MgLaNO in Pca2₁, Ga_Mg, substituted fraction x = 1/8 by r²SCAN+D3(BJ) => ΔE_sub 2.16 eV
La₄B₂O₂N₃ in Cm by GGA-PBEsol => density 6.841 g/cc, ⟨d_NN⟩ 1.929 Å, lattice parameter a 12.37 Å, unit-cell edge length b 3.655 Å, c lattice constant 9.049 Å, β (conventional cell) 129.4 degrees
FeZn in P4/mmm, (101) surface, 10.5 Å film by GGA-PBEsol => net magnetic moment μ 1.13 Bohr magnetons per atom
Ca2AuZn4Si3 in P-4m2, neutral Au interstitial, 30-atom cell, from the pure elements by r²SCAN => formation enthalpy 1.27 eV
AgIrAu₁₀ in P1̄ by r²SCAN => longitudinal sound speed in the polycrystalline material 3.260 km/s, transverse sound velocity v_t of the polycrystalline aggregate 1.215 km/s, Θ_D (elastic) 159.0 K
GdScSi in I4/mmm, (1 0 0) surface plane, d_slab = 8.3 Å by GGA-PBEsol => average DOS within approximately ±0.2 eV of the Fermi level 1.293 states/eV per atom, DOS spin polarization near E_F 11.69 %, largest single-site spin moment (m_max) 7.242 Bohr magnetons
Hf₄Pd in I4/mmm, Mo_Hf (13-fold site), substituted fraction x = 1/20 by r²SCAN => average DOS within approximately ±0.4 eV of the Fermi level 0.941 states/eV per atom
TiV₄W in F4̄3m, Ta_V, substituted fraction x = 1/16 by mBEEF (remark: doubtful: it includes the strain energy of another functional's geometry) => ΔE_sub 0.44 eV